DFT results

* rhombohedral AgPO3 (R3m): PBE0@PBE calculated direct band gap 4.329 eV